DFT results

Within HSE06+D3(BJ), As8SeS5Te6 (Pm) is found to have a calculated band-gap energy of 0.7 eV. B11 TiAu (P4/nmm) was studied in MS2 (remark: doubtful: it includes the strain energy of another functional's geometry), where its heat of formation equals -0.5 eV per atom. Ge3SiC2 (P1) (under 5 GPa) was studied in DFT (r2SCAN), where its lattice parameter a equals 3.391 Å, its b-axis lattice constant equals 4.927 Å, its c equals 5.902 Å, its mass density equals 5.249 g/cm^3 and its avg. NN distance rNN equals 1.845 Å. Rh2ZnPtBi8 (I4/mmm) was studied in HSE03, where its atomic volume equals 26 Å³/atom.